According to PET-MAD-S 1.6 (machine-learned potential), Ge₃Si (P6₃mc) (+3% shear strain between [0001] and [1-100]) has a wavenumber of the lowest-lying optical phonon at the Brillouin zone centre (negative if imaginary) of 52.75 1/cm.
At the GGA-PBE level, SiGe (Amm2) (-1.2% biaxial strain in the (100) plane) shows a wavenumber of the lowest-lying optical phonon at the Brillouin zone centre (negative if imaginary) of 70.44 1/cm.
At the GGA-PBE level, K2Te (Fm-3m) shows a wavenumber of the lowest-lying optical phonon at the Brillouin zone centre (negative if imaginary) of 99.05 1/cm, a mean clamped-ion dielectric constant of 3.477, a direction-averaged n(0) of 1.865 and an optical anisotropy Δn (ne − no) of 0.000.
According to r²SCAN, WAl3 (I4/mmm) has a wavenumber of the lowest-lying optical phonon at the Brillouin zone centre (negative if imaginary) of 193.3 1/cm.
According to MACE-MPA-0 (machine-learned potential), Co₂PtNi (R3m) has a wavenumber of the lowest-lying optical phonon at the Brillouin zone centre (negative if imaginary) of 72.51 1/cm.
At the GGA-PBEsol level, Ti₂Pt₂GeSi (P4̄m2) (-0.75% biaxial strain in the (001) plane) shows a wavenumber of the lowest-lying optical phonon at the Brillouin zone centre (negative if imaginary) of 113.6 1/cm.
According to GGA-PBE, Mg₃ZnO₄ (P4/mmm) (-3.6% uniaxial strain along [001], other dimensions held) has a wavenumber of the lowest-lying optical phonon at the Brillouin zone centre (negative if imaginary) of 147.3 1/cm and a mean clamped-ion dielectric constant of 3.596.
According to PET-MAD-S 1.6+D3(BJ) (machine-learned potential), Cs₂TaNbS₆ (Fm3̄m) has a wavenumber of the lowest-lying optical phonon at the Brillouin zone centre (negative if imaginary) of -95.46 1/cm.